DFT results

According to PBEsol on HSE06 geometries, a Cl dopant on an O site neighboring an Y dopant on a Zr site in monoclinic zirconium dioxide (charge -1, spin 1/2, on the O site with 3 Zr at a mean 2.09 Å, about C1 symmetry, nucleus: Cl with 2 Zr at 2.44 to 2.46 Å, 3 O at 2.62 to 2.75 Å and 1 Y at 2.67 Å, part of the defect, 2.46 Å from the atom with the most spin) (remark: the sign means little, as η is near 1) has a quadrupole coupling eQVzz/h of ³⁵Cl of -11.5 MHz.